Simulation summary

We ran HSE06-D3(BJ)//r2SCAN+rVV10 on the reaction [C2H3O2]* + Ru(cymene)(chd) → [C2H3O2]Ru(cymene)* + chd (Ru(cymene)(chd) = (1,3-cyclohexadiene)(p-cymene)ruthenium) at a full inhibitor layer of acetic acid (bound by AcOH + NH2* → C2H3O2* + NH3; 4.3 per nm²), less one molecule per cell, on a-Si3N4 with 4.3 NH2/nm² and 4.3 NH/nm² (1.16 nm² supercell) (remark: not checked against measurements; its edge-sharing tetrahedra may be unusually reactive; one patch of a glass that a learned potential made; the slab has a lower form) and found that its reaction energy (from the separated reactants to the separated products) is 1.41 eV.
When cyclo[C(CH2CH3)(SiH)CHCHCHCH]* decomposition to adsorbed ethylcyclopentadienyl and SiH* over Ni/Si-terminated NiSi(111) is calculated with rev-vdW-DF2 (remark: not checked against measurements; the surface itself rearranges), the reaction energy (each species adsorbed separately) is -0.99 eV.
We ran r2SCAN+rVV10//rev-vdW-DF2 on MoCl5* dissociation to MoCl4* + Cl* on Cl/Mo(110) with an initial coverage of 8.0 Cl atoms/nm² (surface cell area 1.12 nm²) (remark: this method puts whole depositions too far uphill; the layer rearranges into a higher form than its reference, and a lower one may exist; an adsorbed state may be short-lived) and found that its reaction energy (each species adsorbed separately) is -0.19 eV.
We ran rev-vdW-DF2//r2SCAN+rVV10 on the etch step (*C)3SiH + O(g) → (*C)3Si• + OH(g) (O• taking H) on 4H-SiC(0001), with one H on each top Si atom (0.98 nm² cell) (remark: not checked against measurements; on the hexagonally stacked one of this polytype's two terraces; other bonds change too) and found that its reaction energy (from the separated reactants to the separated products) is -0.81 eV, its reaction energy (from the separated reactants to the adsorbed products, before desorption) is -2.45 eV and its desorption energy of the gaseous product is 1.64 eV.
When the reaction O-H* + Mo(NtBu)2(NMe2)2 → O-Mo(NtBu)2(NMe2)* + HNMe2 (Mo(NtBu)2(NMe2)2 = bis(tert-butylimido)bis(dimethylamido)molybdenum) at a full inhibitor layer of bis(dimethylamino)dimethylsilane (bound by SiMe2(NMe2)2 + H* → SiC4H12N* + C2H7N; 2.1 per nm²), less one molecule per cell, on amorphous SiO2 with 4.1 OH/nm² (1.45 nm² supercell) is calculated with rev-vdW-DF2//r2SCAN+rVV10 (remark: not checked against measurements; one patch of a glass that a learned potential made; the reference layer relaxed to a lower form; the slab has a lower form), the reaction energy (from the separated reactants to the adsorbed products) is -0.99 eV and the reaction energy (from the separated reactants to the separated products) is -0.57 eV.
We ran r2SCAN+rVV10 on the reaction HfCl4 → HfCl3* + Cl* at a full inhibitor layer of (dimethylamino)trimethylsilane (bound by SiMe3(NMe2) → SiC5H14N* + ½ H2; 2.0 per nm²), less one molecule per cell, on pristine Co(0001) (1.47 nm² supercell) (remark: not checked against measurements) and found that its reaction energy (from the separated reactants to the adsorbed products) is -2.40 eV.
When the ligand transfer O* + NbCl5 → O-NbCl4* + Cl*, which hands Cl to a top Mo atom (originally bonded to 6 O) on bare α-MoO3(010) (1.29 nm² cell) is calculated with HSE06-D3(BJ)//r2SCAN+rVV10 (remark: not checked against measurements; other bonds change too; the slab may be too thin), the reaction energy (from the separated reactants to the product, at the best site found) is -0.21 eV.
We ran r2SCAN+rVV10//rev-vdW-DF2 on HCN(a) → CN(a) + H(a) on the W(110) facet (remark: not checked against measurements) and found that its reaction energy (each species adsorbed separately) is -0.16 eV.
When the reaction Ta(Cp)* + H* → Ta* + CpH* on Si-terminated TaSi2(10-12) is calculated with rev-vdW-DF2 (remark: this method puts whole depositions too far uphill), the reaction energy (each species adsorbed separately) is 2.39 eV.
We ran optB88-vdW//rev-vdW-DF2 on the dissociation of adsorbed CH3CH2CH2 into adsorbed CH3CH2CH and H on Mo/N-terminated β-Mo2N(001) (remark: not checked against measurements) and found that its reaction energy (each species adsorbed separately) is -0.02 eV.
When the reaction NH3* + F* → NH2* + HF* on Al-terminated θ-CuAl2(001) is calculated with rev-vdW-DF2 (remark: not checked against measurements), the reaction energy (each species adsorbed separately) is 1.21 eV.
When the reaction O-H* + MoO2Br2 → O-MoO2Br* + HBr at a full inhibitor layer of bis(dimethylamino)dimethylsilane (bound by SiMe2(NMe2)2 + H* → SiC4H12N* + C2H7N; 1.8 per nm²) on amorphous Al2O3 with 7.2 OH/nm² (1.11 nm² supercell) is calculated with optB88-vdW//r2SCAN+rVV10 (remark: not checked against measurements; one patch of a glass that a learned potential made; the slab has a lower form), the reaction energy (from the separated reactants to the separated products) is -0.19 eV.
When Al(CH3)2Cl(a) → Al(CH3)2(a) + Cl(a) on the Rh(211) facet is calculated with optB88-vdW//rev-vdW-DF2 (remark: this method puts whole depositions too far uphill), the reaction energy (each species adsorbed separately) is -0.43 eV.
We ran optB88-vdW//r2SCAN+rVV10 on the reaction RuCp2 → C10H9Ru* + H* (by C-H scission; RuCp2 = bis(cyclopentadienyl)ruthenium) at a full inhibitor layer of ethanol (bound by EtOH → C2H5O* + ½ H2; 4.7 per nm²), less one molecule per cell, on pristine Cu(111) (1.48 nm² supercell) (remark: not checked against measurements; the inhibitors move aside, over an unknown barrier) and found that its reaction energy (from the separated reactants to the adsorbed products) is 0.14 eV.
We ran rev-vdW-DF2 on the reaction SiCl3CH3* → SiCl2CH3* + Cl* on Ru/Si-terminated CsCl-type RuSi(110) (remark: not checked against measurements) and found that its reaction energy (each species adsorbed separately) is -0.83 eV.
When the reaction In(CH3)2* → InCH3* + CH3* (decomposition of an adsorbed fragment; the group's CH3 moves to a surface Si atom that is three or more bonds from its site, and its In atom bonds to a surface Si atom that is two bonds from its site) at the two atoms of one dimer (Si-In(CH3)2 and Si-CH3) on Si(001)-(2×1), bare except at the reaction site (2.36 nm² surface cell) is calculated with r2SCAN+rVV10 (remark: not checked against measurements; the path was followed in a higher electronic state; the surface rearranged as it relaxed), the reaction energy is -1.58 eV.
When scission of CH3CH2CH2* into CH3CH2CH* and H* on the (011) face of IrSi terminated by Si (axes b < a < c) is calculated with optB88-vdW//rev-vdW-DF2 (remark: not checked against measurements), the reaction energy (each species adsorbed separately) is 0.67 eV.
When SiClF3* → SiF3* + Cl* on the Si-terminated NiSi2(111) surface is calculated with RPBE//rev-vdW-DF2 (remark: not checked against measurements), the reaction energy (each species adsorbed separately) is -0.63 eV.
When CH2CHCHCH2O* + O* -> CH2CHCCH2O* + OH* on Ru (10-11) is calculated with RPBE//rev-vdW-DF2 (remark: not checked against measurements), the reaction energy (each species adsorbed separately) is 0.18 eV.
When the reaction [CH3][N]1[SiH]2[N]([CH3])[C]12[CH3]* → cyclo[C(CH3)(NCH3)N(CH3)SiH]* on Ir(111) is calculated with rev-vdW-DF2 (remark: not checked against measurements; a pose with a barely broken bond is lower; a bond is so stretched that an adsorbate may be little more than its pieces), the reaction energy (each species adsorbed separately) is 0.40 eV.
We ran rev-vdW-DF2 on the reaction TiBr4* + H* → TiBr3* + HBr* on Si-terminated TiSi(210) (axes b < c < a) (remark: this method puts whole depositions too far uphill) and found that its reaction energy (each species adsorbed separately) is 1.03 eV.
We ran optB88-vdW//r2SCAN+rVV10 on the reaction [C4H9S]* + Hf(NMe2)4 → NMe2* + [C4H9S]Hf(NMe2)3 (Hf(NMe2)4 = tetrakis(dimethylamido)hafnium) at a full inhibitor layer of butanethiol (bound by BuSH + OH* → C4H9S* + H2O; 3.0 per nm²), less one molecule per cell, on monoclinic ZrO2(-111), hydroxylated (4.5 bridging OH per nm²) (1.33 nm² supercell) (remark: not checked against measurements) and found that its reaction energy (from the separated reactants to the separated products) is 0.82 eV.
When H abstraction from adsorbed SiH2OC(CH3)(CHC(CH3)(O)), giving SiHOC(CH3)(CHC(CH3)(O))* + H*, on Ni(111) is calculated with RPBE//rev-vdW-DF2 (remark: not checked against measurements), the reaction energy (each species adsorbed separately) is -0.41 eV.
When the reaction Co(CH3C(CH2)CH3)Cl* → CoCl* + CH3C(CH2)CH3* on Al/Co-terminated CoAl(110) is calculated with RPBE//rev-vdW-DF2 (remark: this method puts whole depositions too far uphill; the program warned about an electronic state), the reaction energy (each species adsorbed separately) is -0.39 eV.
When the etch step *OH + *OH → *O + H2O(g) (H2O forming from OH and a neighbouring OH; once the site has reacted with 2 HBr) on bare amorphous HfO2 (1.19 nm² cell) is calculated with HSE06-D3(BJ)//r2SCAN+rVV10 (remark: not checked against measurements; one patch of a glass that a learned potential made; the initial surface may have a lower form), the reaction energy (to the separated products) is 1.70 eV and the reaction energy (to the adsorbed products, before desorption) is 0.59 eV.
When the etch step *Ga + *OH + HBr(g) → *Ga-Br + H2O(g) (HBr turning OH into H2O) on GaN(10-10) surface with one OH on every surface Ga atom and one H on every surface N atom (0.99 nm² surface cell) is calculated with r2SCAN+rVV10 (remark: not checked against measurements), the reaction energy (from the separated reactants to the separated products) is -0.70 eV, the reaction energy (from the separated reactants to the adsorbed products, before desorption) is -1.44 eV and the desorption energy of the gaseous product is 0.74 eV.
When dissociation of adsorbed SiH3OC(CH3)(CHC(CH3)(O)) into adsorbed SiH2OC(CH3)(CHC(CH3)(O)) and an adsorbed H atom on the Co/Si-terminated (110) surface of CoSi2 is calculated with RPBE//rev-vdW-DF2 (remark: not checked against measurements; a lower, chelated state may have been missed), the reaction energy (each species adsorbed separately) is -0.67 eV.
When the surface reaction MoO(OH)Cl2* + H* → MoOCl2* + H2O* on the Si-terminated Mo3Si(110) surface is calculated with optB88-vdW//rev-vdW-DF2 (remark: this method puts whole depositions too far uphill), the reaction energy (each species adsorbed separately) is 0.26 eV.
When the reaction Si-F + HBr → Si-Br + HF of one molecule with one Si-F bond in F-doped silicon oxide (SiOF) with 7 at.% F (amorphous Si36F8O68 model) (evaluated at one typical 1.58 Å bond, with the attacked Si centre forming one Si–F bond (1.58 Å) and three Si–O bonds (1.60, 1.62, 1.62 Å), and the displaced F linked to 1 Si) is calculated with rev-vdW-DF2 on r2SCAN+rVV10 geometries (remark: the same calculation in r2SCAN+rVV10 missed its lab check on reaction energies; the glass is a bond-switching model), the reaction energy (from the free gas and the empty glass, with the by-product removed to the gas, negative if favourable) is 0.68 eV.
When the reaction Al-O + NH3 → Al-NH2 + H-O of one molecule with one Al-O bond in a-Zr2Al2O7 (local environment of one typical 1.78 Å bond: 5 O around the attacked Al, 2 Al and 1 Zr around the leaving O, whose remaining bonds make 95° and 136° with that bond) is calculated with r2SCAN+rVV10 (remark: this method missed its lab check on reaction energies; a learned potential made the glass; other bonds change too; the search is unsure in glasses with a metal; the attacked bond doesn't fully break; includes a lasting rearrangement of the glass), the reaction energy (from the free gas and the empty glass, negative if favourable) is 1.45 eV.
When Ti(C2H5)Br3* dissociation to TiBr3* + C2H5* on Al3Ti(110)-Al is calculated with rev-vdW-DF2 (remark: this method puts whole depositions too far uphill; the program warned about an electronic state), the reaction energy (each species adsorbed separately) is 0.24 eV.
When the reaction NbBr4* → NbBr3* + Br* on Si-terminated NbSi2(10-12) is calculated with RPBE//rev-vdW-DF2 (remark: this method puts whole depositions too far uphill; the surface itself rearranges), the reaction energy (each species adsorbed separately) is -0.64 eV.